Simulation summary

cubic YZn (110)/cubic TiN (100) / r2SCAN+rVV10 / work of separation: 1.96 J/m² / shortest distance across: 2.21 Å / contact potential: 0.911 eV
I4/mmm Pt2Si(100) on I-42m Cu2CdGeTe4(001) / r2SCAN+rVV10 (remark: this method failed a lab check: work of separation) / work of separation: 1.13 J/m²